{"formula": "fifth intermediate in the aqueous cleavage of the Si-N bond of Si(OH)2-NH in the ring Si(OH)2NH(SiH2NH) (a cluster model of silicon nitride) by water (helped by H3PO4)", "case": "3 further explicit waters, etchant at 1 mol/L, associative path; at this point: adduct", "xc": "ωB97M-V/SMD//B3LYP-D4", "Si-N Wiberg bond order (bond to the leaving group)": 0.39, "intrinsic atomic orbital charge on the central Si [e]": 1.79, "intrinsic atomic orbital charge on the leaving N [e]": -0.95}